strontium metavanadate (Pnma, orthorhombic), (001)-oriented surface | r²SCAN | semi-local DFT electron affinity (EA): 4.27 eV | ionisation potential from a semi-local functional: 7.50 eV
Mn3Al9Si (P63/mmc) | r2SCAN, from the Fermi surface | mean free-carrier plasma frequency ω_pl: 3.53 eV